Simulation summary

reaction Si2Cl6* → 2 SiCl3* on Ni/Si-terminated NiSi(010) (axes b < a < c) by harmonic transition-state theory on RPBE//rev-vdW-DF2 (remark: a lower path, on which other bonds change too, may exist; DFT didn't follow the whole path) => log10 of the reverse rate constant in s⁻¹ at 300 °C, per site at unit coverages -4.9, common logarithm of the reaction probability per molecule striking the surface from the gas at 300 °C -17.2